First-principles data

[PBE] monoclinic Hf3N4Nb (#12), C2/m order with 46% unlike pairs: DOS near E_F (about ±0.4 eV) = 0.309 states/eV per atom, total energy minus that of the C2/m configuration in which 42% of pairs are unlike = 5.084 meV atom⁻¹
[PBE+D3(BJ)] hexagonal CdS (#187) (remark: doubtful): DOS near E_F (about ±0.4 eV) = 0.176 states/eV per atom